crystal & case & theory & remark & result \\
\hline
NH$_{2}$-covered α-cristobalite SiO$_{2}$(101) (4.9 groups per 100 Å²) & reaction N-H* + AlMe2(OiPr) → N-AlMe(OiPr)* + CH4 (first ligand exchange), lateral cell area of 1.63 nm² & r2SCAN+rVV10 & this method missed its lab check on barriers; the surface is metastable, as it has a lower form & activation barrier relative to the adsorbed state 1.29 eV; ΔE‡ measured from the infinitely separated reactants -0.37 eV; reverse barrier from the adsorbed products 2.07 eV \\
amorphous InGaZnO4 of low density (4.75 g/cm³) & O atom (bonded to 1 In, 1 Ga and 1 Zn at 1.86 to 2.09 Å), defect-free, quenched sample 5 & HSE06 on r2SCAN geometries & such values missed their lab check; a learned potential made the glass & ¹⁷O NMR quadrupolar coupling parameter C_Q 5.70 MHz \\
W at the Σ7 (321)[-111] symmetric tilt grain boundary in bcc Mo & substituting for Mo 3.3 Å from the boundary plane, one solute atom per 0.93 nm² & r2SCAN & this method missed its lab check & E$_{seg}$ relative to a substitutional site in bulk Mo (negative if bound) 0.03 eV \\
one Fe atom on free-standing monolayer 1H-WS2 with two neighbouring S vacancies in the upper face & at the transition state for passing through & r2SCAN+rVV10 & - & h above the central plane of the sheet 0.00 Å; electrons lost by Fe according to Bader charge analysis 0.28 e; site-projected moment of Fe (Hirshfeld scheme) 1.70 Bohr magnetons; total magnetization 2 Bohr magnetons; d$_{min}$(Fe–S) 2.15 Å; d$_{min}$(Fe–W) 2.26 Å \\
aqueous Si–Si bond cleavage in Si(OH)$_{3}$-SiH$_{3}$ (a cluster model of silicon) by H2O with the assistance of NH$_{3}$ & 3 additional explicit water molecules, 1 M etchant, associative mechanism & DLPNO-CCSD(T)/CBS//B3LYP-D4 plus ωB97M-V/SMD solvation & this method missed its lab check; the change with temperature is unreliable & log₁₀(k$_{TST}$/s⁻¹) per bond (80 °C, [etchant] = 1 M) 0.3 \\
amorphous In-Ga-Zn-O (In:Ga:Zn = 3:1:2) & Ga atom (bonded to 6 O at 1.94 to 2.15 Å), pristine, quenched model 2 & r2SCAN & such values missed their lab check; a learned potential made the glass & quadrupole interaction constant C_Q of the ⁷¹Ga nucleus 18.5 MHz; asymmetry η$_{Q}$ of the quadrupole coupling tensor 0.29 \\
dissociative electron ionisation of an isolated Nb(SiH$_{3}$)Cl$_{4}$ molecule giving neutral Nb(SiH$_{3}$)Cl$_{3}$, Cl⁺ and 2 outgoing electrons & - & ωB97M-V//ωB97X-D3(BJ) & not checked against measurements & E$_{th}$ (thermochemical, 0 K) 16.23 eV \\
amorphous In-Ga-Zn-O (In:Ga:Zn = 2:1:1) & O atom (bonded to 2 In and 1 Zn at 1.98 to 2.20 Å), pristine, quenched model 1 & LAK on r2SCAN geometries & such values missed their lab check; a learned potential made the glass & ¹⁷O NMR quadrupolar coupling parameter C_Q 1.71 MHz \\
SiH$_{4}$* on Si-terminated t-WSi$_{2}$(112) & - & rev-vdW-DF2 & this method missed its lab check & binding energy to the surface (negative if bound) -0.23 eV \\
SiGe (F-43m) at a substitutional Bi doping level of 3.7×10²⁰ cm⁻³ (Ge-site dopant fraction x = 1.56%) & non-SOC calculation, ordered alloy host at its undoped r2SCAN lattice constants, periodic neutral impurity array & LAK on r2SCAN geometries & not checked against measurements & electron–dopant coupling strength (RMS matrix element × cell volume, Δk = 0.57 Å⁻¹, 0.04 eV from the CB edge) 41 eV Å³ \\
amorphous Al$_{2}$O$_{3}$ with 7.2 OH per 100 Å² of surface & reaction Mo(CO)6 → Mo(CO)5* + CO at a full inhibitor layer of butylamine (bound by BuNH2 + OH* → C4H10N* + H2O; 3.6 per nm²), less one molecule per cell,, 1.11 nm² surface unit cell, gas-phase pressure of 10 Pa & transition-state theory on rev-vdW-DF2//r2SCAN+rVV10 & not checked against measurements; an unconfirmed saddle; one patch of a glass that a learned potential made; the slab has a lower form; with estimated vibrations & Arrhenius activation energy for reaction from the adsorbed state (250 °C) 1.12 eV; log10 of the forward rate constant from the adsorbed state (s⁻¹) at 250 °C 1.6; log10 of the back-reaction rate constant in s⁻¹ at 250 °C 12.8; log10 of the reaction probability at 250 °C -10.9 \\
formation of CH$_{2}$* and H* from CH$_{3}$* on the Mo/N-terminated β-Mo$_{2}$N(001) slab & - & harmonic transition-state theory on r2SCAN+rVV10//rev-vdW-DF2 & the same calculation in rev-vdW-DF2 missed its lab check on barriers & log10 of the forward rate constant in s⁻¹ at 200 °C 6.7; log10 of the forward rate constant in s⁻¹ at 300 °C 7.8; log10 of the forward rate constant in s⁻¹ at 400 °C 8.6; log10 of the reverse rate constant in s⁻¹ at 300 °C, per site at unit coverages 4.9 \\
amorphous HfO2 with 6.7 OH per nm² & reaction O-H* + SiMe(NMe2)3 → O-SiMe(NMe2)2* + HNMe2 (SiMe(NMe2)3 = tris(dimethylamino)(methyl)silane), 1.19 nm² cell, gas at 10 Pa & transition-state theory on ωB97M-V//r2SCAN+rVV10 & not checked against measurements; one patch of a glass that a learned potential made & Arrhenius activation energy for desorption of the gaseous product at 250 °C 0.46 eV; log10 of the desorption rate constant of the gaseous product in s⁻¹ at 250 °C 11.4 \\
reaction Ru(Me-amd)(CO)* → Ru(CO)* + Me-amd* on Ru(10-11) & Me-amd: N,N'-dimethylacetamidinate & optB88-vdW//rev-vdW-DF2 & the same calculation in rev-vdW-DF2 missed its lab check; close to its periodic image, so may depend on the cell's size & E$_{a}$ from the adsorbed reactant 0.38 eV \\
gaseous SO2⁻ & doublet, anion of: sulfur dioxide & ωB97X-D3(BJ) & - & center-to-ligand S-O separation 1.504 Å; oxygen–sulfur–oxygen angle 114 degrees \\
reactant-side complex of the vapor-phase reaction between Mo(CO)₅ and HOSiH₂OSiH₂OH that produces MoH(OSiH₂OSiH₂OH)(CO)₅ & singlet; second reactant: a molecular model of a pair of neighbouring silanols; surface modeled: silica & ωB97X-D3(BJ) & - & r(H–O) of the scissile bond 0.97 Å; H-O Mayer bond order (bond broken by the reaction) 0.89; Mo–H separation for the bond created by the reaction 2.79 Å; Mayer bond order of the Mo–H bond formed in the reaction 0.02; Mo–O separation for the bond created by the reaction 2.35 Å; Mayer bond order of the Mo–O bond formed in the reaction 0.23 \\